Simulation summary

Task: estimate the HSE06 hybrid DFT result for InZn2Hf3 in P4/mmm.
Answer: mean atomic volume 19.2 A^3/atom

Q: What does SevenNet-0 (machine-learned potential) give for HfAgBaNaSe4 in I-4 (remark: without LO-TO splitting)?
A: The maximum zone-center phonon frequency (no LO-TO splitting) is 210 cm^-1.

Task: estimate the BLYP result for Sc4Co in I4/m.
Answer: DOS within ~0.2 eV of E_F 1.270 states/eV per atom

Q: What does r2SCAN meta-GGA give for Sr2PdPtSb2 in Pc?
A: The DOS within ~0.4 eV of E_F is 0.408 states/eV per atom.

Task: estimate the r2SCAN meta-GGA result for SnInPt2 in P4/mmm.
Answer: enthalpy of formation -0.32 eV/atom

Q: What does r2SCAN50 give for SnGe2Si5 in I-42m?
A: The computed direct gap E_g,dir is 2.922 eV.

Q: What does WC give for ZnAgIn2 in P4mm?
A: The DOS within ~0.2 eV of E_F is 0.365 states/eV per atom.

Q: What does TM give for Pd7Co in Fm-3m (remark: doubtful)?
A: The magnetic moment per atom is 0.54 Bohr magnetons per atom.

Task: estimate the CHGNet 0.3.0 (machine-learned potential) result for Sn2Co in I4/mcm (+1.5% uniaxial strain along [110]) (remark: without LO-TO splitting).
Answer: maximum zone-center phonon frequency (no LO-TO splitting) 113 cm^-1

Task: estimate the DFT (PBEsol) result for TiSrF5 in C2/c.
Answer: lowest zone-centre optic mode frequency (negative when imaginary) 43.82 cm^-1

Q: What does DFT (PBEsol) give for Na2LaBiSe2S2 in P2/m (remark: doubtful)?
A: The electron effective mass m* is 0.38 m₀.

Q: What does PBEsol+DMFT give for D03 Fe3Ga in Fm-3m (+2.25% shear strain between [001] and [110])?
A: The highest long-lived on-site d-electron moment in the paramagnetic (PM) phase is 2.351 Bohr magnetons and the maximum instantaneous local moment of a d shell is 2.630 Bohr magnetons.